Computed values

We ran HISS on Sb on Si's site next to Sb on Si's site in diamond cubic Si (space group Fd-3m) (net spin 0 μB at charge +2 and 1 μB at charge +1) (remark: the pair isn't bound at some charges; depends on the cell's size; such values missed their lab check) and found that its vertical emission energy if radiative (electron capture at charge +2) is 0.24 eV, its vertical photoionization energy (electron release from charge +1) is 0.26 eV, its vertical emission energy if radiative (hole capture at charge +1) is 1.15 eV and its vertical photoionization energy (hole release from charge +2) is 1.18 eV.

We ran hybrid DFT (HSE06) on the Ge-B pair (GeSi–BSi) in low quartz (silica) (N↑ − N↓ equivalent to 1 μB at q = -2 and 0 μB at q = -3, higher-lying local minimum at q = -2) (remark: it has rearranged away from the named sites; one charge is never the lowest (negative U); the pair isn't bound at some charges; an unsure charge correction; such energies were too low in their lab check) and found that its vertical emission energy if radiative (electron capture at charge -2) is 1.09 eV, its vertical photoionization energy (electron release from charge -3) is 3.94 eV, its vertical emission energy if radiative (hole capture at charge -3) is 3.88 eV and its vertical photoionization energy (hole release from charge -2) is 6.73 eV.

We ran DFT (r2SCAN) on Na on C's site in C (space group Fd-3m) (net spin 3 μB at charge 0 and 2 μB at charge -1) (remark: the spin is unsure; such energies were too low in their lab check) and found that its vertical emission energy if radiative (electron capture at charge 0) is 1.53 eV, its vertical photoionization energy (electron release from charge -1) is 1.65 eV, its vertical emission energy if radiative (hole capture at charge -1) is 2.71 eV and its vertical photoionization energy (hole release from charge 0) is 2.83 eV.

We ran hybrid DFT (HSE06) on the Li-Al pair (LiGa–AlGa) in GaN (gallium nitride) (net spin moment: 2 μB for charge 0, 1 μB for charge -1) (remark: such energies were too low in their lab check) and found that its vertical emission energy if radiative (electron capture at charge 0) is 1.96 eV and its vertical photoionization energy (hole release from charge 0) is 1.26 eV.

When interstitial N in wurtzite AlN (space group P63mc) (net spin 1 μB at charge +2 and 2 μB at charge +1) is calculated with DFT (r2SCAN) (remark: one charge would lose its carrier to a band; such energies were too low in their lab check), the vertical emission energy if radiative (electron capture at charge +2) is 3.83 eV and the vertical photoionization energy (hole release from charge +2) is 1.08 eV.

When the vacancy-B pair (VSi–BC) in 4H-silicon carbide (space group P6_3mc) (hk configuration, Si(h) and C(k) sites, total magnetic moment 0 μ_B for q = +3 and 1 μ_B for q = +2) is calculated with hybrid DFT (HSE06) (remark: it has rearranged away from the named sites; the spin is unsure; may be a broken-symmetry spin state; one charge is never the lowest (negative U); such energies were too low in their lab check), the vertical emission energy if radiative (electron capture at charge +3) is 2.16 eV, the vertical photoionization energy (electron release from charge +2) is 2.85 eV, the vertical emission energy if radiative (hole capture at charge +2) is 0.29 eV and the vertical photoionization energy (hole release from charge +3) is 0.98 eV.

When a Se substitutional on O (SeO) in beta-gallium oxide (space group C2/m) (3-fold Ga-coordinated O site, mean distance 1.91 Å, total magnetic moment 1 μB for q = +3 and 0 μB for q = +2) is calculated with DD-r2SCAN (remark: one charge is never the lowest (negative U); the host also self-traps holes; such values missed their lab check), the vertical emission energy if radiative (hole capture at charge +2) is 0.27 eV and the vertical photoionization energy (hole release from charge +3) is 2.68 eV.

We ran hybrid DFT (HSE06) on Co on Sn's site in rutile SnO2 (space group P42/mnm) (net spin 2 μB at charge +1 and 1 μB at charge 0) (remark: the spin is unsure; such energies were too low in their lab check) and found that its vertical emission energy if radiative (electron capture at charge +1) is 2.15 eV and its vertical photoionization energy (hole release from charge +1) is 0.71 eV.

We ran DD-r2SCAN on the vacancy-C pair (VO–CO) in monoclinic hafnium oxide (space group P2_1/c) (first O site 4-coordinate by Hf, mean 2.20 Å, second O site 4-coordinate by Hf, mean 2.20 Å, spin-only moments 1 μB (charge -1) and 0 μB (charge -2), charge -1 in a higher-lying local minimum) (remark: such values missed their lab check) and found that its vertical emission energy if radiative (electron capture at charge -1) is 0.78 eV and its vertical photoionization energy (electron release from charge -2) is 2.60 eV.

We ran DD-r2SCAN on the H-Ti pair (H_{i}–Ti_{Si}) in β-silicon nitride (space group P6_3/m) (N↑ − N↓ equivalent to 1 μB at q = 0 and 0 μB at q = -1, higher-lying local minimum at q = 0) (remark: a lower electronic state was found; such values missed their lab check) and found that its vertical emission energy if radiative (electron capture at charge 0) is 0.17 eV, its vertical photoionization energy (electron release from charge -1) is 6.35 eV, its vertical emission energy if radiative (hole capture at charge -1) is 0.60 eV and its vertical photoionization energy (hole release from charge 0) is 6.78 eV.

When antisite As on the B sublattice (AsB) in zinc-blende boron arsenide (net spin moment: 0 μB for charge +2, 1 μB for charge +1) is calculated with DFT (r2SCAN) (remark: such energies were too low in their lab check), the vertical emission energy if radiative (electron capture at charge +2) is 0.84 eV, the vertical photoionization energy (electron release from charge +1) is 0.98 eV, the vertical emission energy if radiative (hole capture at charge +1) is 0.40 eV and the vertical photoionization energy (hole release from charge +2) is 0.54 eV.

When N on B's site in h-BN (space group P63/mmc) (net spin 1 μB at charge +1 and 0 μB at charge 0) is calculated with hybrid DFT (HSE06) (remark: such energies were too low in their lab check), the vertical emission energy if radiative (electron capture at charge +1) is 2.68 eV, the vertical photoionization energy (electron release from charge 0) is 4.58 eV, the vertical emission energy if radiative (hole capture at charge 0) is 0.96 eV and the vertical photoionization energy (hole release from charge +1) is 2.86 eV.